First-principles data

r2SCAN run on La2 Ni15 Rh2 (R3̄m, No. 166) finished: density = 9.08 g/cm³, energy above competing phases = 46 meV/atom, cohesive energy = 4.80 eV/atom, states at Fermi level = 0.96 per eV per atom
r2SCAN+rVV10 run on F3 O1 Os1 (P4₂/mnm, No. 136) finished: density = 6.99 g/cm³, energy above competing phases = 69 meV/atom, cohesive energy = 4.53 eV/atom
r2SCAN+rVV10 run on Na1 Ni2 O4 (R3̄m, No. 166) finished: density = 4.51 g/cm³, energy above competing phases = 10 meV/atom, cohesive energy = 4.47 eV/atom
r2SCAN run on Be2 P2 Ti1 (P6₃/mmc, No. 194) finished: density = 3.27 g/cm³, cohesive energy = 4.39 eV/atom, states at Fermi level = 0.124 per eV per atom
PBE run on Hf2 Mg2 O11 Ta2 (C2/m, No. 12), non-spin-polarized finished: density = 6.90 g/cm³, cohesive energy = 6.96 eV/atom
r2SCAN run on Ge1 Sc2 Zn1 (Amm2, No. 38) finished: density = 4.88 g/cm³, cohesive energy = 4.02 eV/atom, states at Fermi level = 0.603 per eV per atom
r2SCAN run on Ge1 O1 Se2 Sr1 (P2₁2₁2₁, No. 19) finished: density = 4.45 g/cm³, energy above competing phases = -34 meV/atom, cohesive energy = 4.36 eV/atom [experimental value: density 4.6 g/cm³ (orthorhombic, X-ray diffraction)]
r2SCAN run on chalcopyrite CuGaS2 (I-42d) finished: density = 4.41 g/cm³, energy above competing phases = -68 meV/atom, cohesive energy = 3.87 eV/atom [experimental value: density 4.45 g/cm³ (single crystal)]